* C on Hf's site near the interface of monoclinic HfO2(001) on amorphous SiO2, m-HfO$_{2}$, 0.4 Å from interface 2, 7×O coordination: TASK (remark: one site in one model; a metastable level in HSE06; includes a wider rearrangement of the stack; involves a charge at which the stack's own anions bond to each other; the same calculation in HSE06 missed its lab check) CTL (+2/+1) relative to the m-HfO$_{2}$ VBM 0.48 eV